DFT results

[r2SCAN+U] CaLaMnCrO₆ in Pc: hole mass (at 17° from c) = 4.7 m_e, hole mass (across that direction) = 4.2 m_e